Simulation summary

formula & symmetry & case & method & remark & result \\
\hline
hexagonal La2O3 & - & point defect Sr(La) & HSE06 & - & distance from the Sr atom to its nearest neighbour, O (charge +1) 2.36 Å; displacement of the Sr atom from the lattice site (charge +1) 0.30 Å; distance from the Sr atom to its nearest neighbour, O (charge -1) 2.43 Å; displacement of the Sr atom from the lattice site (charge -1) 0.01 Å \\
rhombohedral ZnInGaO4 (zinc indium gallium oxide) & R3m, no. 160 & point defect Sr(Zn) & r2SCAN & this charge state isn't settled & distance from the Sr atom to its nearest neighbour, O (charge 0) 2.24 Å; displacement of the Sr atom from the lattice site (charge 0) 0.09 Å \\
tetragonal ZrO2 (zirconium oxide) & P42/nmc, no. 137 & point defect Sr(Zr) & HSE06 & - & distance from the Sr atom to its nearest neighbour, O (charge 0) 2.35 Å; displacement of the Sr atom from the lattice site (charge 0) 0.08 Å; distance from the Sr atom to its nearest neighbour, O (charge -2) 2.36 Å; displacement of the Sr atom from the lattice site (charge -2) 0.00 Å \\
cubic Y2O3 & Ia-3, no. 206 & point defect Sr(Y), site 8a, first coordination shell 6 × O, average site–O distance 2.28 Å & HSE06 & - & distance from the Sr atom to its nearest neighbour, O (charge +1) 2.35 Å; displacement of the Sr atom from the lattice site (charge +1) 0.43 Å; distance from the Sr atom to its nearest neighbour, O (charge 0) 2.41 Å; displacement of the Sr atom from the lattice site (charge 0) 0.06 Å \\